r²SCAN gives a dilute Ti impurity in AlB2-type yttrium diboride an enthalpy of solution of Ti substituting for Y of -0.34 eV, a heat of solution of titanium on the yttrium sublattice at the solubility limit of 1.19 eV, a misfit volume of substitutional titanium on the yttrium sublattice of -10.7 Å³ and a binding energy E_bind of the Ti–vacancy pair (Ti on the Y sublattice) of -0.29 eV.